Simulation summary

| Formula | Symmetry | System | Theory | Result |
|---|---|---|---|---|
| purple plague (AuAl2) | - | +0.5% [111] uniaxial strain | GGA-PBEsol | lowest optical phonon at the zone centre (negative if imaginary) 226.3 cm⁻¹ |
| TiIn | P4/mmm, No. 123 | - | GGA-PBEsol | lowest optical phonon at the zone centre (negative if imaginary) 172.6 cm⁻¹ |
| YScGaN3 | P3m1, No. 156 | - | GGA-PBE | lowest optical phonon at the zone centre (negative if imaginary) 80.97 cm⁻¹; mean electronic relative permittivity 9.673 |
| hexagonal InGaO3 | P63/mmc | +3% uniaxial strain along [0001], other dimensions held | GGA-PBEsol | lowest optical phonon at the zone centre (negative if imaginary) 78.97 cm⁻¹; mean electronic relative permittivity 4.706; long-wavelength refractive index (mean over directions) 2.169 |
| cubic CsSnBr3 | Pm-3m, No. 221 | +2% strain along the [110] axis, no transverse cell relaxation | GGA-PBE | lowest optical phonon at the zone centre (negative if imaginary) -55.80 cm⁻¹ |
| NaAg4P2 | R-3m, No. 166 | - | SevenNet-0 (machine-learned potential) | lowest optical phonon at the zone centre (negative if imaginary) 46.24 cm⁻¹ |
| NaBiTi2O6 | P4/mmm, No. 123 | - | MACE-MPA-0 (machine-learned potential) | lowest optical phonon at the zone centre (negative if imaginary) -174.6 cm⁻¹ |
| InSbSe3 | - | two-dimensional crystal | GGA-PBEsol | lowest optical phonon at the zone centre (negative if imaginary) 33.27 cm⁻¹ |
| CaCdBr4 | P2/m, No. 10 | +1.5% [001] uniaxial strain | PBE+D3(BJ) | lowest optical phonon at the zone centre (negative if imaginary) 47.64 cm⁻¹; mean electronic relative permittivity 3.681 |
| Re2MoO9 | Cmmm, No. 65 | - | PET-OMat-S (machine-learned potential) | lowest optical phonon at the zone centre (negative if imaginary) 26.60 cm⁻¹ |
| TiMoSi | F-43m | - | MACE-MPA-0 (machine-learned potential) | lowest optical phonon at the zone centre (negative if imaginary) 179.8 cm⁻¹ |
| C2Si | P3m1 | -3.6% biaxial strain in the (0001) plane, other dimensions held | CHGNet 0.3.0 (machine-learned potential) | lowest optical phonon at the zone centre (negative if imaginary) 199.9 cm⁻¹ |
| LiCuIn2Se4 | I-4, No. 82 | (001) plane strained biaxially by -2.4% | GGA-PBE | lowest optical phonon at the zone centre (negative if imaginary) 56.81 cm⁻¹ |
| Nb3Ti2N5 | I4/mmm, No. 139 | - | PET-OMat-S (machine-learned potential) | lowest optical phonon at the zone centre (negative if imaginary) 77.71 cm⁻¹ |
| Cu3CTe | Pmmm, No. 47 | - | PET-OMAD-S (machine-learned potential) | lowest optical phonon at the zone centre (negative if imaginary) 56.99 cm⁻¹ |
| α-SrSi2 | - | +2.25% (001) biaxial strain, out-of-plane dimension fixed | SevenNet-0 (machine-learned potential) | lowest optical phonon at the zone centre (negative if imaginary) 33.51 cm⁻¹ |
| ε-FeSi | P213 | -4.5% uniaxial strain along [111], other dimensions held | GGA-PBEsol | lowest optical phonon at the zone centre (negative if imaginary) 219.5 cm⁻¹ |
| CuAu-type In0.5Ga0.5P | - | - | GGA-PBE | lowest optical phonon at the zone centre (negative if imaginary) 80.00 cm⁻¹ |
| MgSc2S4 | Fd-3m | started as Fd-3m | GGA-PBEsol | lowest optical phonon at the zone centre (negative if imaginary) 86.47 cm⁻¹; mean electronic relative permittivity 6.607; long-wavelength refractive index (mean over directions) 2.571; birefringence (extraordinary less ordinary index) 0.000 |
| ScFeO3 | R-3, No. 148 | - | SevenNet-0 (machine-learned potential) | lowest optical phonon at the zone centre (negative if imaginary) 162.2 cm⁻¹ |
| Nb3CN2 | P-3m1, No. 164 | - | PET-MAD-S 1.6 (machine-learned potential) | lowest optical phonon at the zone centre (negative if imaginary) 98.25 cm⁻¹ |
| merenskyite (PdTe2) | - | (0001) plane strained biaxially by -1% | PET-OMAD-S (machine-learned potential) | lowest optical phonon at the zone centre (negative if imaginary) 72.84 cm⁻¹ |
| In2BN2As | Imm2, No. 44 | - | PET-MAD-S 1.6 (machine-learned potential) | lowest optical phonon at the zone centre (negative if imaginary) 102.2 cm⁻¹ |
| LaY2LuO6 | Pm | - | MACE-MPA-0+D3(BJ) (machine-learned potential) | lowest optical phonon at the zone centre (negative if imaginary) 76.91 cm⁻¹ |
| In3NP2 | P3m1, No. 156 | - | r²SCAN | lowest optical phonon at the zone centre (negative if imaginary) 46.74 cm⁻¹ |
| CuPt-ordered In0.5Ga0.5Sb | - | +1.5% (0001) biaxial strain, out-of-plane dimension fixed | r²SCAN | lowest optical phonon at the zone centre (negative if imaginary) 40.08 cm⁻¹ |
| Hf2AgIn | P4mm, No. 99 | - | PET-OMat-S (machine-learned potential) | lowest optical phonon at the zone centre (negative if imaginary) 75.47 cm⁻¹ |
| CaInAs | P6_3/mmc, No. 194 | - | PET-MAD-S 1.6 (machine-learned potential) | lowest optical phonon at the zone centre (negative if imaginary) 31.36 cm⁻¹ |
| Cd7Ge | P4/mmm, No. 123 | - | GGA-PBEsol | lowest optical phonon at the zone centre (negative if imaginary) 30.11 cm⁻¹ |
| wurtzite InN | P63mc | +1.5% uniaxial strain along [1-100] | GFN1-xTB (tight binding) | lowest optical phonon at the zone centre (negative if imaginary) 67.61 cm⁻¹ |
| RbTlF4 | P4/mbm, No. 127 | - | GGA-PBE | lowest optical phonon at the zone centre (negative if imaginary) -84.31 cm⁻¹; mean electronic relative permittivity 2.451; long-wavelength refractive index (mean over directions) 1.566 |
| TiV2NbO8 | Cmmm, No. 65 | - | CHGNet 0.3.0 (machine-learned potential) | lowest optical phonon at the zone centre (negative if imaginary) -620.5 cm⁻¹ |